First-principles data

Compound	Symmetry	Method	Remark	Enthalpy of mixing ΔH_mix from the F-43m end members ZnO and CdO [meV atom⁻¹]
ordered Zn0.25Cd0.75O	P-43m, No. 215	HSE06	doubtful: it includes the strain energy of another functional's geometry	16.89
ordered Zn0.5Cd0.5O	P-4m2, No. 115	SCAN	doubtful: it includes the strain energy of another functional's geometry	20.24